* orthorhombic Ba2 Ga1 Pt3 (Pmm2, orthorhombic): HISS volume 26.2 Å³ per atom